| Crystal | Space group | Case | Theory | Remark | Result | observed |
|---|---|---|---|---|---|---|
| CdBi2O6 | P-31m | - | PET-OMat-S (machine-learned potential) | - | minimum optical phonon frequency ω_min at the Γ point (imaginary modes negative) 67.03 cm^-1 | - |
| MgSnN2 | R-3m | - | SevenNet-0 (machine-learned potential) | - | minimum optical phonon frequency ω_min at the Γ point (imaginary modes negative) 130.4 cm^-1 | - |
| urea phase IV (CH4N2O) | - | - | r²SCAN+D3(BJ) | - | minimum optical phonon frequency ω_min at the Γ point (imaginary modes negative) 91.75 cm^-1 | - |
| SnSSe | P6_3mc | +3% biaxial strain in the (0001) plane, other dimensions held | DFT (LDA) | - | minimum optical phonon frequency ω_min at the Γ point (imaginary modes negative) 23.17 cm^-1 | - |
| BaMgPH | P4/nmm | - | SevenNet-0 (machine-learned potential) | - | minimum optical phonon frequency ω_min at the Γ point (imaginary modes negative) 52.36 cm^-1 | - |
| HfGe2SiO8 | Cmmm | - | MACE-MPA-0 (machine-learned potential) | - | minimum optical phonon frequency ω_min at the Γ point (imaginary modes negative) 105.0 cm^-1 | - |
| TaHf7 | I4/mmm | - | DFT-r2SCAN | - | minimum optical phonon frequency ω_min at the Γ point (imaginary modes negative) -64.29 cm^-1 | - |
| W2Pd3Pt3 | C222 | - | PET-OMat-S (machine-learned potential) | - | minimum optical phonon frequency ω_min at the Γ point (imaginary modes negative) 67.25 cm^-1 | - |
| B5P2NSb2 | R3m | - | PET-OMat-S (machine-learned potential) | - | minimum optical phonon frequency ω_min at the Γ point (imaginary modes negative) -223.2 cm^-1 | - |
| Al2CO | R-3m | - | MACE-MPA-0 (machine-learned potential) | - | minimum optical phonon frequency ω_min at the Γ point (imaginary modes negative) 129.8 cm^-1 | - |
| Ta5W4Al | P4/mmm | - | SevenNet-l3i5 (machine-learned potential) | - | minimum optical phonon frequency ω_min at the Γ point (imaginary modes negative) 45.18 cm^-1 | - |
| ZrV2Te4 | C2/m | - | PET-OMat-S (machine-learned potential) | not the ground state | minimum optical phonon frequency ω_min at the Γ point (imaginary modes negative) 60.94 cm^-1 | - |
| SnZn3 | Pm-3m | - | SevenNet-0 (machine-learned potential) | - | minimum optical phonon frequency ω_min at the Γ point (imaginary modes negative) -32.21 cm^-1 | - |
| LiCd2AlTe4 | I-42m | - | DFT-r2SCAN | - | minimum optical phonon frequency ω_min at the Γ point (imaginary modes negative) 45.40 cm^-1 | - |
| In3GaNSb3 | Pm | - | PET-MAD-S 1.6 (machine-learned potential) | - | minimum optical phonon frequency ω_min at the Γ point (imaginary modes negative) 36.96 cm^-1 | - |
| Zr4Cu3Ni5Sn4 | P-43m | - | PET-OMat-S (machine-learned potential) | - | minimum optical phonon frequency ω_min at the Γ point (imaginary modes negative) 43.53 cm^-1 | - |
| AuHg2GaTe4 | I-4 | - | DFT-PBEsol | - | minimum optical phonon frequency ω_min at the Γ point (imaginary modes negative) 21.65 cm^-1 | - |
| rutile MnF2 | - | - | SevenNet-0 (machine-learned potential) | - | minimum optical phonon frequency ω_min at the Γ point (imaginary modes negative) 71.95 cm^-1 | - |
| BaVNiP2 | I-4m2 | - | MACE-MPA-0 (machine-learned potential) | - | minimum optical phonon frequency ω_min at the Γ point (imaginary modes negative) 87.03 cm^-1 | - |
| gamma-ZrH | - | -0.8% biaxial strain in the (001) plane | DFT-PBEsol | - | minimum optical phonon frequency ω_min at the Γ point (imaginary modes negative) 143.9 cm^-1 | - |
| MgNbCu2 | Fm-3m | - | DFT (LDA) | - | minimum optical phonon frequency ω_min at the Γ point (imaginary modes negative) 151.2 cm^-1 | - |
| K6O2ClBr | Cmmm | - | MACE-MPA-0 (machine-learned potential) | - | minimum optical phonon frequency ω_min at the Γ point (imaginary modes negative) 13.97 cm^-1 | - |
| Cd4ZnS3Te2 | Cm | - | Stillinger-Weber (force field) | - | minimum optical phonon frequency ω_min at the Γ point (imaginary modes negative) 68.04 cm^-1 | - |
| MnAg5 | Amm2 | - | PET-OMat-S (machine-learned potential) | not the ground state | minimum optical phonon frequency ω_min at the Γ point (imaginary modes negative) 61.37 cm^-1 | - |
| CH3N3O2Se | P-1 | at 8 GPa | rVV10 | - | minimum optical phonon frequency ω_min at the Γ point (imaginary modes negative) 57.89 cm^-1 | - |
| GaPbBi2 | Fm-3m | - | SevenNet-l3i5 (machine-learned potential) | - | minimum optical phonon frequency ω_min at the Γ point (imaginary modes negative) 30.68 cm^-1 | - |
| BaB2O4 | R3c | +2% uniaxial strain along [0001], other dimensions held | DFT-r2SCAN | - | minimum optical phonon frequency ω_min at the Γ point (imaginary modes negative) 49.80 cm^-1; average high-frequency dielectric constant 2.659; polarization-averaged long-wavelength refractive index 1.631; signed birefringence (nε − nω) -0.118 | unstrained BaB2O4 (β, R3c): refractive index = 1.66 (single crystal), size of the birefringence = 0.11 |
| IrNiCu9Al | P3m1 | - | PET-OMat-S (machine-learned potential) | - | minimum optical phonon frequency ω_min at the Γ point (imaginary modes negative) 54.15 cm^-1 | - |
| WSi8 | I4/mmm | - | DFT-PBEsol | - | minimum optical phonon frequency ω_min at the Γ point (imaginary modes negative) -140.7 cm^-1 | - |
| SrAuSeF | P4/nmm | - | DFT-PBEsol | - | minimum optical phonon frequency ω_min at the Γ point (imaginary modes negative) -76.53 cm^-1 | - |
| CaAg6Ga2 | P4/mmm | - | MACE-MPA-0 (machine-learned potential) | doubtful: it relaxed to a cell whose proportions differ from the given one's by over 8% | minimum optical phonon frequency ω_min at the Γ point (imaginary modes negative) 54.20 cm^-1 | - |
| Ca2SnTe3 | P-3m1 | - | DFT-PBEsol | - | minimum optical phonon frequency ω_min at the Γ point (imaginary modes negative) 59.68 cm^-1 | - |